CdMg3RbP3 [Pmm2, No. 25] | DFT (LDA) (remark: doubtful: it includes the strain energy of another functional's geometry) | formation enthalpy -0.6 eV per atom
copper(I) hexafluoroantimonate [Fm-3m, No. 225] | DFT-HSE06 (remark: doubtful: it includes the strain energy of another functional's geometry) | formation enthalpy -2.1 eV per atom
WNbS2Se2 [P-3m1, No. 164] | r2SCAN+D3(BJ) | formation enthalpy -1.0 eV per atom
MnNi6Zn [P4/mmm] | N12 (remark: doubtful: it includes the strain energy of another functional's geometry) | formation enthalpy -0.1 eV per atom
La2Rh4PtBi3 [P-4m2] | MACE-MPA-0 (machine-learned potential) | formation enthalpy -0.5 eV per atom
InCr5V6 [Immm, No. 71] | DFT-r2SCAN | formation enthalpy 0.1 eV per atom
YC2 [C2/c] | DFT-HSE06 | formation enthalpy -0.3 eV per atom [measured: YC2 (I4/mmm): formation enthalpy = -26 kcal/mol (298.15 K)]
CaSnS3 [Cmcm] | r2SCAN+SOC | formation enthalpy -1.2 eV per atom